Task: estimate the r2SCAN+rVV10 result for K3Ce2YS6 (C2/m).
Answer: b-axis hole effective mass 34 m0 and mh* along a 35 m0

Q: What does r²SCAN give for BiGa2RuO8 (Cmmm)?
A: The mh* along a is 1.3 m0, the b-axis hole effective mass is 5.2 m0 and the mh* (∥ c) is 6.7 m0.

Q: What does r2SCAN+rVV10 give for GdRhBr6 (C2)?
A: The hole effective mass at 16 degrees from the direction perpendicular to the ab plane is 1.4 m0, the m* of holes at 16° from the a-axis is 2.1 m0 and the b-axis hole effective mass is 24 m0.

Q: What does r²SCAN give for RbPbCuF6 (Imma)?
A: The b-axis hole effective mass is 1.1 m0, the mh* along a is 4.5 m0 and the mh* (∥ c) is 11 m0.